Simulation summary

According to transition-state theory with Eckart tunneling on r2SCAN-D4//ωB97X-D3(BJ), the gas-phase addition Mo((CH3)3CN)2(N(CH3)2)2 + H2O → Mo((CH3)3CNH)((CH3)3CN)(N(CH3)2)2(OH) (remark: not checked against measurements; may be far slower at low pressure) has a log10 of the bimolecular rate constant in cm³/(molecule·s) at 100 °C (high-pressure limit) of -19.9, a log10 of the bimolecular rate constant in cm³/(molecule·s) at 200 °C (high-pressure limit) of -18.9, a log10 of the bimolecular rate constant in cm³/(molecule·s) at 300 °C (high-pressure limit) of -18.1 and a log10 of the bimolecular rate constant in cm³/(molecule·s) at 400 °C (high-pressure limit) of -17.5.
At the transition-state theory with Eckart tunneling on PW6B95-D3(BJ)//ωB97X-D3(BJ) level, the gas-phase protolysis Rh(C2H4)2(acac) + HCl → Rh(C2H4)2Cl + Hacac (Hacac: acetylacetone (enol), acac: acetylacetonate) (remark: the same calculation in ωB97M-V missed its lab check on rates) shows a log10 of the bimolecular rate constant in cm³/(molecule·s) at 100 °C (high-pressure limit) of -17.0, a log10 of the bimolecular rate constant in cm³/(molecule·s) at 200 °C (high-pressure limit) of -16.2, a log10 of the bimolecular rate constant in cm³/(molecule·s) at 300 °C (high-pressure limit) of -15.6 and a log10 of the bimolecular rate constant in cm³/(molecule·s) at 400 °C (high-pressure limit) of -15.2.
At the transition-state theory with Eckart tunneling on ωB97M-V//ωB97X-D3(BJ) level, the vapor-phase ligand metathesis of WCl<sub>5</sub> with Zn(C<sub>2</sub>H<sub>5</sub>)<sub>2</sub> giving W(C<sub>2</sub>H<sub>5</sub>)Cl<sub>4</sub> and Zn(C<sub>2</sub>H<sub>5</sub>)Cl (remark: not checked against measurements; overstated, as the saddle lies below the reactants; strong spin-orbit coupling is left out) shows a log10 of the bimolecular rate constant in cm³/(molecule·s) at 100 °C (high-pressure limit) of -13.1, a log10 of the bimolecular rate constant in cm³/(molecule·s) at 200 °C (high-pressure limit) of -13.7, a log10 of the bimolecular rate constant in cm³/(molecule·s) at 300 °C (high-pressure limit) of -14.0 and a log10 of the bimolecular rate constant in cm³/(molecule·s) at 400 °C (high-pressure limit) of -14.3.
At the transition-state theory with Eckart tunneling on PW6B95-D3(BJ)//ωB97X-D3(BJ) level, the gas-phase reaction MoCl5 + Si(OH)(CH3)(OSiH3)2 → Mo(OSi(CH3)(OSiH3)2)Cl4 + HCl (second reactant: a molecular model of a silanol beside a methyl; surface modeled: a low-k organosilicate) (remark: not checked against measurements; overstated, as the saddle lies below the reactants) shows a log10 of the bimolecular rate constant in cm³/(molecule·s) at 100 °C (high-pressure limit) of -15.7, a log10 of the bimolecular rate constant in cm³/(molecule·s) at 200 °C (high-pressure limit) of -16.0, a log10 of the bimolecular rate constant in cm³/(molecule·s) at 300 °C (high-pressure limit) of -16.1 and a log10 of the bimolecular rate constant in cm³/(molecule·s) at 400 °C (high-pressure limit) of -16.2.
According to transition-state theory with Eckart tunneling on ωB97M-V//ωB97X-D3(BJ), the gas-phase oxidative addition Pt(CH3)2(cod) + H2 → PtH2(CH3)2(cod) (cod: 1,5-cyclooctadiene) (remark: this method missed its lab check on rates; may be far slower at low pressure) has a log10 of the bimolecular rate constant in cm³/(molecule·s) at 100 °C (high-pressure limit) of -27.2, a log10 of the bimolecular rate constant in cm³/(molecule·s) at 200 °C (high-pressure limit) of -24.1, a log10 of the bimolecular rate constant in cm³/(molecule·s) at 300 °C (high-pressure limit) of -22.0 and a log10 of the bimolecular rate constant in cm³/(molecule·s) at 400 °C (high-pressure limit) of -20.5.
According to transition-state theory with Eckart tunneling on PW6B95-D3(BJ)//ωB97X-D3(BJ), the vapor-phase ligand metathesis of HfCl<sub>4</sub> with Si<sub>2</sub>H<sub>6</sub> giving HfHCl<sub>3</sub> and SiH<sub>3</sub>SiH<sub>2</sub>Cl (remark: not checked against measurements) has a log10 of the bimolecular rate constant in cm³/(molecule·s) at 100 °C (high-pressure limit) of -28.9, a log10 of the bimolecular rate constant in cm³/(molecule·s) at 200 °C (high-pressure limit) of -25.8, a log10 of the bimolecular rate constant in cm³/(molecule·s) at 300 °C (high-pressure limit) of -23.8 and a log10 of the bimolecular rate constant in cm³/(molecule·s) at 400 °C (high-pressure limit) of -22.4.
According to transition-state theory with Eckart tunneling on r2SCAN-D4//ωB97X-D3(BJ), the gas-phase silylation Si(CH3)3(N(CH3)2) + Si2H6 → CH3Si(CH3)2SiH3 + SiH3N(CH3)2 (remark: not checked against measurements) has a log10 of the bimolecular rate constant in cm³/(molecule·s) at 100 °C (high-pressure limit) of -41.5, a log10 of the bimolecular rate constant in cm³/(molecule·s) at 200 °C (high-pressure limit) of -36.2, a log10 of the bimolecular rate constant in cm³/(molecule·s) at 300 °C (high-pressure limit) of -32.7 and a log10 of the bimolecular rate constant in cm³/(molecule·s) at 400 °C (high-pressure limit) of -30.2.
According to transition-state theory with Eckart tunneling on PW6B95-D3(BJ)//ωB97X-D3(BJ), the gas-phase reaction MoO2Br2 + Si(NH2)(OSiH3)3 → MoO2(NH2)Br + SiBr(OSiH3)3 (second reactant: a molecular model of an amino group on oxide; surface modeled: silicon oxynitride) (remark: not checked against measurements; another of the model's groups binds in the highest saddle, which may lie too low) has a log10 of the bimolecular rate constant in cm³/(molecule·s) at 100 °C (high-pressure limit) of -21.1, a log10 of the bimolecular rate constant in cm³/(molecule·s) at 200 °C (high-pressure limit) of -20.6, a log10 of the bimolecular rate constant in cm³/(molecule·s) at 300 °C (high-pressure limit) of -20.1 and a log10 of the bimolecular rate constant in cm³/(molecule·s) at 400 °C (high-pressure limit) of -19.8.